DFT results

Hafnium incorporated on the titanium sublattice (site 3 of 3) in monoclinic Ti3SiO8 (Pm) (sublattice concentration 1/6) was studied in WC (remark: doubtful: it includes the strain energy of another functional's geometry), where its ΔE_sub equals -0.9 eV.
Within SOGGA11, Li substituting for Cu in ZrAuCu (P-6m2) (1 in 12) (remark: doubtful: it includes the strain energy of another functional's geometry) is found to have a ΔE_sub of -0.3 eV.
Cu substituting for Ag (site 3 of 3) in AuAg5In2 (Pbam) (1 in 20) was studied in hybrid DFT (HSE06) (remark: doubtful: it includes the strain energy of another functional's geometry), where its ΔE_sub equals 0.2 eV.
Within hybrid DFT (HSE06), F substituting for N (site 1 of 2) in Mg3N2 (Ia-3) (1 in 16) (remark: doubtful: it includes the strain energy of another functional's geometry) is found to have a ΔE_sub of -1.2 eV.
Lead incorporated on the tin sublattice in stannite Cu2HgSnS4 (sublattice concentration 1/4) was studied in hybrid DFT (HSE06) (remark: doubtful: it includes the strain energy of another functional's geometry), where its ΔE_sub equals 1.2 eV.
Mercury incorporated on the silver sublattice (8-fold site) in triclinic Ag2CuAsO4 (P1) (sublattice concentration 1/10) was studied in hybrid DFT (HSE06), where its ΔE_sub equals 0.2 eV.
Within rMS-RPBEl, barium incorporated on the potassium sublattice (site 2 of 2) in rhombohedral K2SrSnCl6 (R3) (sublattice concentration 1/6) (remark: doubtful: it includes the strain energy of another functional's geometry) is found to have a ΔE_sub of -0.6 eV.
Manganese incorporated on the zirconium sublattice in beta-zirconium monosilicide (Cmcm) (sublattice concentration 1/12) was studied in DFT (r2SCAN), where its ΔE_sub equals 2.3 eV.
Within DFT (PBEsol), magnesium incorporated on the aluminum sublattice (site 2 of 2) in tetragonal SrAl2Te4 (P4/nbm) (sublattice concentration 1/8) is found to have a ΔE_sub of 0.2 eV.
Within hybrid DFT (HSE06), vanadium incorporated on the niobium sublattice in trigonal HfTaNb (P3m1) (sublattice concentration 1/9) is found to have a ΔE_sub of 0.3 eV.
La substituting for Y in delafossite YCuO2 (R-3m) (1 in 7) was studied in PET-OMat-S (machine-learned potential), where its ΔE_sub equals 0.5 eV.
Within rev-vdW-DF2, hafnium incorporated on the tungsten sublattice in monoclinic WAlO4 (C2/m) (sublattice concentration 1/8) (remark: doubtful: it includes the strain energy of another functional's geometry) is found to have a ΔE_sub of -3.6 eV.
Pd substituting for Co in Nb2Fe3Co (R-3m) (1 in 4) was studied in hybrid DFT (HSE06) (remark: doubtful: it includes the strain energy of another functional's geometry), where its ΔE_sub equals 0.1 eV.
Platinum incorporated on the gold sublattice (site 3 of 3) in orthorhombic Ba2AgAu4Sb3 (C222) (sublattice concentration 1/12) was studied in MS-PBEl (remark: doubtful: it includes the strain energy of another functional's geometry), where its ΔE_sub equals -0.4 eV.
Within DFT (r2SCAN), selenium incorporated on the oxygen sublattice (next to 1 Te) in γ-tellurium dioxide (P212121) (sublattice concentration 1/16) is found to have a ΔE_sub of 2.4 eV.
Within rev-vdW-DF2, niobium incorporated on the zirconium sublattice in monoclinic Mg2ZrTiN4 (P2/m) (sublattice concentration 1/4) (remark: doubtful: it includes the strain energy of another functional's geometry) is found to have a ΔE_sub of 1.2 eV.